[GGA-PBEsol] Fe2PdNi9 (space group P4/mmm), Pt substituting for Ni (site 3 of 4), 1 in 36: density of states within about 0.4 eV of the Fermi energy = 1.035 states/eV per atom, spin polarization P close to the Fermi level = -52.96 %, total magnetic moment per cell = 46.11 μB, max. atomic spin moment ms = 2.861 μB
[GGA-PBEsol] Ba2As (space group I4/mmm, #139), point defect Pb_As, 1-in-10 replacement: density of states within about 0.4 eV of the Fermi energy = 0.607 states/eV per atom
[GGA-PBEsol] L11 PdAg, point defect Cu_Pd, 1-in-16 replacement: density of states within about 0.4 eV of the Fermi energy = 0.473 states/eV per atom
[WC] Mg5Ag6Al (space group C2/m, #12): density of states within about 0.4 eV of the Fermi energy = 0.271 states/eV per atom
[HSE06] RuCo2Ni2Si10 (space group I4/mmm, #139), point defect Sn_Si (next to 2 Co, 2 Ni and 6 Si), dopant: Sn, 10%: density of states within about 0.4 eV of the Fermi energy = 0.243 states/eV per atom
[HISS] Mo2Ir3Rh3 (space group P-6m2, #187), point defect Mo_Ir⁰, calculated in a cell of 24 atoms: density of states within about 0.4 eV of the Fermi energy = 0.470 states/eV per atom
[GFN1-xTB (tight binding)] ZrMoS4 (space group P-3m1, #164), point defect N_S (site 4 of 4), 1-in-32 replacement (remark: doubtful: it relaxed to a cell whose proportions differ from the given one's by over 8%): density of states within about 0.4 eV of the Fermi energy = 0.217 states/eV per atom
[HSE06] A15 V3Au, point defect Sb_Au, dopant: Sb, 12.5%: density of states within about 0.4 eV of the Fermi energy = 0.698 states/eV per atom
[optB88-vdW] PtCu3Zn4 (space group Pmma, #51), point defect C_i⁰, calculated in a cell of 32 atoms: density of states within about 0.4 eV of the Fermi energy = 0.272 states/eV per atom
[r2SCAN+rVV10] Ag2MnAlS4 (space group I-4, #82), point defect Vac_Ag⁰ (site 1 of 2), calculated in a cell of 32 atoms (remark: doubtful: the average over energy may be far from the value at the Fermi level itself, and can even change the other way): density of states within about 0.4 eV of the Fermi energy = 0.367 states/eV per atom
[WC] Y3Pt2Ni (space group P4/mmm, #123), point defect Cu_Ni, dopant: Cu, 25% (remark: doubtful: the k-mesh, or the interpolation on it, may be too coarse): density of states within about 0.4 eV of the Fermi energy = 0.630 states/eV per atom
[mBEEF] Ir7Rh (space group Fm-3m, #225), point defect Vac_Rh⁰, calculated in a cell of 32 atoms: density of states within about 0.4 eV of the Fermi energy = 1.014 states/eV per atom
[HSE06] Pd9Au2Zn (space group P4/mmm): density of states within about 0.4 eV of the Fermi energy = 0.723 states/eV per atom
[HISS] filled skutterudite LaRu4As12 (space group Im-3), Pb substituting for As, 1 in 24: density of states within about 0.4 eV of the Fermi energy = 0.218 states/eV per atom
[TASK] Y3PdPtCd4 (space group Cm, #8): density of states within about 0.4 eV of the Fermi energy = 0.392 states/eV per atom
[r2SCAN+rVV10] Hf2ZrCr2N5 (space group R-3m, #166), point defect N_i⁰, calculated in a cell of 40 atoms: density of states within about 0.4 eV of the Fermi energy = 0.228 states/eV per atom, spin polarization P close to the Fermi level = -11.99 %, total magnetic moment per cell = 21.57 μB, max. atomic spin moment ms = 2.506 μB
[r²SCAN] La4RhGa3 (space group Pmm2, #25), point defect Vac_Rh⁰, calculated in a cell of 32 atoms: density of states within about 0.4 eV of the Fermi energy = 0.914 states/eV per atom
[HSE06] HfSnPt2Se8 (space group P-1), Ga substituting for Sn, 1 in 4: density of states within about 0.4 eV of the Fermi energy = 0.127 states/eV per atom
[GGA-PBEsol] 6R-tantalum diselenide, point defect Co_Ta (site 2 of 2), 1-in-8 replacement: density of states within about 0.4 eV of the Fermi energy = 0.400 states/eV per atom
[optB88-vdW] Sr2Cu4AlGe3 (space group P-4m2, #115), point defect Vac_Cu⁰ (site 2 of 3), calculated in a cell of 30 atoms: density of states within about 0.4 eV of the Fermi energy = 0.443 states/eV per atom
[LAK] rock-salt titanium nitride (space group Fm-3m, #225): density of states within about 0.4 eV of the Fermi energy = 0.429 states/eV per atom
[HISS] Nb13Au3 (space group Pmmm, #47), point defect Au_Nb⁰ (site 3 of 6), calculated in a cell of 32 atoms: density of states within about 0.4 eV of the Fermi energy = 0.740 states/eV per atom
[r²SCAN] Sc2In3 (space group P4/m, #83): density of states within about 0.4 eV of the Fermi energy = 0.646 states/eV per atom
[MS-PBEl] Pt2PdAl (space group P4/mbm, #127), point defect Ga_Al, 1-in-8 replacement: density of states within about 0.4 eV of the Fermi energy = 0.625 states/eV per atom
[WC] ordered BaGa1.5Al0.5 (space group Fmmm, #69), point defect Ba_i⁰, calculated in a cell of 24 atoms: density of states within about 0.4 eV of the Fermi energy = 0.541 states/eV per atom
[HSE06] Mg5Y3 (space group Cmmm), Li substituting for Mg (site 3 of 3), 1 in 20: density of states within about 0.4 eV of the Fermi energy = 0.659 states/eV per atom
[HISS] Co3Si (space group P63/mmc), Nb substituting for Co, 1 in 18: density of states within about 0.4 eV of the Fermi energy = 0.321 states/eV per atom
[r2SCAN+SOC] HfNbZn2 (space group P4/mmm), Sc substituting for Hf, 1 in 8: density of states within about 0.4 eV of the Fermi energy = 0.588 states/eV per atom
[HSE12] ScCuIn (space group P63/mmc, #194): density of states within about 0.4 eV of the Fermi energy = 0.454 states/eV per atom
[MS-B86bl] In4Ga3BSb8 (space group P3m1, #156): density of states within about 0.4 eV of the Fermi energy = 0.087 states/eV per atom, mixing enthalpy with respect to P3m1 InBSb2 and P3m1 InGaSb2 = -1.381 meV per atom
[r²SCAN] CuSbF6 (copper(I) hexafluoroantimonate) (space group R-3, #148), point defect F_i⁰, calculated in a cell of 32 atoms: density of states within about 0.4 eV of the Fermi energy = 0.259 states/eV per atom, spin polarization P close to the Fermi level = -73.09 %, total magnetic moment per cell = 1.011 μB, max. atomic spin moment ms = 0.316 μB
[LDA] L12 MnNi3 (space group Pm-3m), Ge substituting for Ni, 1 in 24: density of states within about 0.4 eV of the Fermi energy = 1.153 states/eV per atom, spin polarization P close to the Fermi level = 25.64 %, max. atomic spin moment ms = 3.019 μB